Simulation summary

HfO₂ (space group P4₂/nmc), +2% biaxial (001) strain at constant perpendicular cell length
functional: GW (G0W0 from PBE)
calculated E_gap: 5.83 eV
experimental value: unstrained HfO2 (phase not stated): band gap = 5.68 eV

BaPbZr2O6 (space group I4mm)
functional: GGA-PBE
calculated E_gap: 3.35 eV